Formula, Case, Method, Remark, Result
SiO2(101) surface in the α-cristobalite phase with a silanol number of 4.9 OH/nm² (single silanols), "etch step (*O)2SiF2 + CH3F(g) → (*O)SiF3 + *OCH3 (CH3F breaking the Si-O back bond; once the site has reacted with 1 HF), A_cell = 1.63 nm²", HSE06-D3(BJ)//r2SCAN+rVV10 with a ωB97M-V cluster correction, r2SCAN+rVV10 missed its lab check on barriers, activation energy from the adsorbed state 2.72 eV; energy of the transition state with respect to the infinitely separated reactants 2.30 eV; reverse barrier 2.55 eV
otherwise clean Si(001)-2×1, "reaction F* + H* → HF(g) (recombinative desorption) at neighbouring atoms of two dimers in one row (Si-F and Si-H), 2.36 nm² cell", rev-vdW-DF2//r2SCAN+rVV10, r2SCAN+rVV10 missed its lab check on barriers, "energy barrier 2.45 eV; activation energy of the reverse reaction starting from the adsorbed products 0.07 eV; overall barrier height, largest energy difference between any state and a later, higher one, counting desorption 2.52 eV"